Computed values

## CdCa2P2 in Cmc21, #36
DFT-r2SCAN results
electron mass in the lightest direction: 0.20 mₑ
electron mass in the heaviest direction: 1.37 mₑ
electrons' distance to the next band at their edge: 1.02 eV
electrons' least distance to the next band, among the states near their edge: 0.00 eV
distance from the electrons' edge to the other spin's: 0.00 eV
hole mass in the lightest direction: 0.24 mₑ

## cubic nickel oxide
r2SCAN+U results
electron mass in the lightest direction: 1.17 mₑ
electron mass in the heaviest direction: 1.17 mₑ
electrons' distance to the next band at their edge: 0.87 eV
electrons' least distance to the next band, among the states near their edge: 0.67 eV
distance from the electrons' edge to the other spin's: 0.00 eV
hole mass in the lightest direction: 1.10 mₑ
experimental value: hole mass = 6 m_e (rocksalt)

## delafossite copper gallium oxide
DFT-r2SCAN results
electron mass in the lightest direction: 0.40 mₑ
electron mass in the heaviest direction: 0.58 mₑ
electrons' distance to the next band at their edge: 4.19 eV
electrons' least distance to the next band, among the states near their edge: 3.98 eV
distance from the electrons' edge to the other spin's: 0.00 eV
hole mass in the lightest direction: 1.59 mₑ

## Al4GeC4 in P63mc, #186
DFT-r2SCAN results
electron mass in the lightest direction: 0.28 mₑ
electron mass in the heaviest direction: 0.40 mₑ
electrons' distance to the next band at their edge: 0.32 eV
electrons' least distance to the next band, among the states near their edge: 0.18 eV
distance from the electrons' edge to the other spin's: 0.00 eV
hole mass in the lightest direction: 1.41 mₑ

## Sn2Mg2As3P in C2, #5
r2SCAN+rVV10 results
electron mass in the lightest direction: 0.11 mₑ
electron mass in the heaviest direction: 0.13 mₑ
electrons' distance to the next band at their edge: 0.57 eV
electrons' least distance to the next band, among the states near their edge: 0.50 eV
distance from the electrons' edge to the other spin's: 0.00 eV
hole mass in the lightest direction: 0.27 mₑ

## Al7Ga16In8BiO48 in C2, #5
DFT-r2SCAN results
electron mass in the lightest direction: 0.37 mₑ
electron mass in the heaviest direction: 0.40 mₑ
electrons' distance to the next band at their edge: 2.18 eV
electrons' least distance to the next band, among the states near their edge: 1.85 eV
distance from the electrons' edge to the other spin's: 0.00 eV
hole mass in the lightest direction: 3.78 mₑ

## β-CdP2 in P43212
DFT-r2SCAN results
electron mass in the lightest direction: 0.56 mₑ
electron mass in the heaviest direction: 0.82 mₑ
electrons' distance to the next band at their edge: 0.18 eV
electrons' least distance to the next band, among the states near their edge: 0.01 eV
distance from the electrons' edge to the other spin's: 0.00 eV
hole mass in the lightest direction: 0.62 mₑ

## ScHo3O6 in R-3, #148
a calculation of effective masses (r2SCAN on HSE06's structure, without spin-orbit coupling) results
electron mass in the lightest direction: 0.50 mₑ
electron mass in the heaviest direction: 0.58 mₑ
density-of-states mass of the electrons: 0.53 mₑ
electrons' distance to the next band at their edge: 0.39 eV
electrons' least distance to the next band, among the states near their edge: 0.32 eV
distance from the electrons' edge to the other spin's: 0.00 eV